Calculated properties

compound  system  method  remark  trap energy E_T − E_V for the +1/0 transition, with E_V of 4H-SiC [eV]  energy of the 4H-SiC CBM above the +1/0 transition level [eV]  E_t − E_v (+1/0), a-SiO₂ [eV]  E_C − E_t (+1/0, a-SiO₂) [eV]
Si on C's site near the interface of SiO2 on the polar faces of 4H-SiC  3.8 Å into the 4H-SiC from interface 1, the Si face, (0001), of 4H-SiC against SiO2, at a site bonded to 4 Si  HSE  one site in one model; this method missed its lab check  0.25  2.89  2.37  5.10